First-principles data

GaS, sheet, -0.5% uniaxial strain in its plane, at right angles to a shortest lattice vector | RPBE | ionisation energy: 6.04 eV
CdMnCl4, sheet, -2% uniaxial strain in its plane, at right angles to a shortest lattice vector | PBE+U | ionisation energy: 7.31 eV